Calculations on Hf₄N₅Zr (space group No. 166) with PET-OMat-S (machine-learned potential) yield an energy of formation of -1.81 eV/atom.
Calculations on HgMgSe2 (space group P3m1) (P3m1 order with 12% unlike pairs) with RPBE (remark: doubtful: it includes the strain energy of another functional's geometry) yield an energy of formation of -0.60 eV/atom.
With PBE, we obtain for CaGa₃H₃Si₃Sr₂ (space group No. 146) an energy of formation of -0.39 eV/atom.
With PBE, we obtain for HfN₂OSi (space group No. 8) an energy of formation of -1.69 eV/atom.
Calculations on FeCoSn2 (space group P21) with PBEsol yield an energy of formation of 0.06 eV/atom.
With SevenNet-l3i5 (machine-learned potential), we obtain for α-aluminum arsenate an energy of formation of -1.98 eV/atom. Measurements on it find a formation enthalpy of -1431.1 kJ/mol (298.15 K).
Calculations on Mg₂SSe (space group No. 216) with PBE yield an energy of formation of -1.33 eV/atom.
With r2SCAN, we obtain for HgSeTeZn (space group No. 156) (remark: doubtful: it includes the strain energy of another functional's geometry) an energy of formation of -0.45 eV/atom.
Calculations on MoO₆W (space group No. 129) with PBEsol yield an energy of formation of -2.08 eV/atom.
Calculations on Ta4N5 (space group I4/m) with PET-OMat-S (machine-learned potential) yield an energy of formation of -1.14 eV/atom.
With LDA, we obtain for Cl₈Ge₃ (space group No. 14) (remark: doubtful: it includes the strain energy of another functional's geometry) an energy of formation of -0.92 eV/atom.
With PBE+D4, we obtain for BiSbSe₃ (space group No. 160) an energy of formation of -0.31 eV/atom.
With LDA, we obtain for CdIn₂O₆Si (space group No. 187) (remark: doubtful: it includes the strain energy of another functional's geometry) an energy of formation of -1.84 eV/atom.
Calculations on XA-type AlCoCr₂ with MACE-MPA-0 (machine-learned potential) yield an energy of formation of -0.12 eV/atom.
Calculations on GaInAlN3 (space group Imm2) with MACE-MPA-0 (machine-learned potential) yield an energy of formation of -0.24 eV/atom.
With PBEsol, we obtain for CaO₆SrW₂ (space group No. 123) an energy of formation of -2.41 eV/atom.